Computed values

DFT-r2SCAN run on K2Na12Li [P42/mnm] finished: formation energy = 0.03 eV/atom